{"compound": "C1 O3 Sr1", "space_group": "Ama2", "system": "(110) surface plane, 8.0 Å thick layer", "method": "HISS", "ionization potential [eV]": 7.3}
{"compound": "Al1 Sc5 Zn4", "space_group": "P4/mmm", "system": "(101) surface plane, 13.0 Å thick layer", "method": "vdW-DF3-opt2", "density of states within about 0.2 eV of the Fermi level [states/eV per atom]": 1.016}
{"compound": "Ni2 Rh5", "space_group": "I4/mmm", "system": "Ni(Rh)[0] (site 3 of 3), 35-atom supercell, Rh-rich conditions", "method": "DFT-r2SCAN", "formation energy [eV]": 0.0}
{"compound": "Cu1 Ru3 Ta2 Ti2", "space_group": "R3m", "system": "V(Ti)[0] (next to 3 Cu and 5 Ru), pure-element reservoirs, 32-atom supercell", "method": "DFT-r2SCAN", "remark": "doubtful", "formation energy [eV]": 2.2}